Q: What does hybrid DFT (HSE06) give for N(C) (next to 1 Si and 3 Ti) in TiSi2C3 (P63mc) (16.7% N)?
A: The calculated gap between filled and empty levels is 0.000 eV.

Q: What does DFT (r2SCAN) give for neutral V(Si) (site 2 of 3) in ordered SnGe0.5Si1.5N4 (Pm) (28-atom cell)?
A: The calculated gap between filled and empty levels is 0.000 eV.

Q: What does PBE0 give for Cl substituting for Te in ZnTe (I-4m2) (under +1.2% of biaxial strain in the (001) plane, 25% Cl)?
A: The calculated gap between filled and empty levels is 0.000 eV.

Q: What does DFT-PBE give for neutral V(Ni) in CdNiO2 (R-3m) (32-atom cell) (remark: doubtful: the moment doesn't fit the electron count, so bands are partly filled on this k-mesh)?
A: The calculated gap between filled and empty levels is 0.000 eV.

Task: estimate the DFT-PBEsol result for In(Sn) (site 2 of 2) in ordered PbSn2Se1.5Te1.5 (P2/m) (1 in 8).
Answer: calculated gap between filled and empty levels 0.000 eV

Task: estimate the PBE+D3(BJ) result for P(Se) (site 1 of 2) in gamma-gallium(II) selenide (under +2% of biaxial strain in the (0001) plane, 1 in 14).
Answer: calculated gap between filled and empty levels 0.000 eV

Task: estimate the DFT-PBE result for neutral V(Cu) (site 2 of 2) in MgCu2SnTe4 (I-4) (32-atom cell).
Answer: calculated gap between filled and empty levels 0.000 eV

Q: What does PBE+D4 give for Ga(Zn) in ordered Cd0.75Zn0.25Se0.5Te0.5 (P3m1) (1 in 4) (remark: doubtful: the moment doesn't fit the electron count, so bands are partly filled on this k-mesh)?
A: The calculated gap between filled and empty levels is 0.000 eV.

Task: estimate the DFT (LDA) result for neutral V(Te) (site 1 of 2) in Cd6SSe3Te2 (P3m1) (36-atom cell).
Answer: calculated gap between filled and empty levels 0.052 eV

Q: What does DFT-PBEsol give for C(N) (site 2 of 2) in AlSc2N3 (Immm) (16.7% C)?
A: The calculated gap between filled and empty levels is 0.000 eV.

Task: estimate the HSEsol result for a neutral P-on-Zn antisite in LiZnP (F-43m) (24-atom cell).
Answer: calculated gap between filled and empty levels 0.000 eV

Task: estimate the hybrid DFT (HSE06) result for neutral Si(Ge) (site 2 of 2) in Ge2Si9C (P3m1) (48-atom cell).
Answer: calculated gap between filled and empty levels 0.000 eV